Simulation summary

- hydroxylated α-cristobalite SiO2(101) (single silanols, 4.9 OH/nm²), C atom (in a molecule with no bond to the surface; bonded to 2 H and 2 C; one of 2 alike) of intact adsorbed 3-hexyne, coverage 0.61 per nm²: r2SCAN on r2SCAN+rVV10 geometries Bader charge on C in the ground state 0.21 e, Bader atomic charge q(C) in the core-hole final state, hole charge counted -1.08 e, core-hole-induced increase in the adsorbate's Bader electron count (overestimates CT) 0.05